1. Ru(0001)-p(2×2)-O (θ = 1/4, hcp sites), surface Ru atom (bonded to 9 Ru, and to I and Hf of the adsorbate; 1.1 Å below the adsorbate-free surface's top heavy atom; one of 2 alike) beside intact adsorbed HfI4, adsorbed at a surface density of 0.99 × 10¹⁴ per cm²: RPBE ΔSCF on r2SCAN+rVV10 geometries (remark: its lab check passed, but had no case like this; partly dissociated, with a bond stretched by over 18%; a bond of the surface opens) Fermi-referenced Ru 3d5/2 XPS binding energy calibrated to a single measured peak 279.73 eV, ruthenium 3d5/2 core-electron binding energy shift (ΔCEBE) from the same level in the substrate -0.26 eV